Computed values

Formula  Space group  Case  Functional  Result
monoclinic barium lanthanum tin oxide BaLa$_{2}$SnO$_{6}$  P2$_{1}$/c, No. 14  Sn-site Ti, 1 of 4 replaced  hybrid DFT (HSE06)  energy of substitution -4.53 eV
potassium sodium zinc selenide KNaZnSe$_{2}$  -  (001)-oriented film, around 8 Å in thickness, indices relative to the ordered structure's axes, outermost Se exchanged for Te  DFT-PBEsol  calculated lowest direct bandgap 1.908 eV
tetragonal intermetallic Ti$_{2}$Ag  I4/mmm, No. 139  Ag-site Y, 1 of 9 replaced  DFT (r2SCAN)  unit-cell edge length a 2.904 Å; c lattice constant 12.48 Å; mean dopant-site bond length (CN = 12) 3.008 Å; volume change per atom 2.707 %
IrPd3Ge2Si2  Pm  Bi substituting for Ge (site 1 of 2), 1 in 8  DFT (r2SCAN)  unit-cell edge length a 5.658 Å; b 3.556 Å; c lattice constant 6.248 Å; mean dopant-site bond length (CN = 8) 2.776 Å; volume change per atom 2.773 %
tetragonal intermetallic Ta$_{5}$W$_{4}$Al(110)  P4/mmm, No. 123  9.2 Å thick film  DFT-PBEsol  work function Φ 4.88 eV
Zr3SiGe2  C2/c  -  DFT-PBEsol  formation energy from the elements -0.93 eV atom⁻¹
tetragonal intermetallic Ir$_{2}$Ni$_{3}$Cu$_{3}$Al$_{8}$  P4mm, No. 99  neutral Cu vacancy (next to 8 Al, 5 Cu and 1 Ni), 32-site supercell  DFT (r2SCAN)  electronic density of states near the Fermi level (within about 0.4 eV) 0.346 states/eV per atom
ScZrRu2  Fm-3m  -  DFT (r2SCAN)  unit-cell edge length a 6.454 Å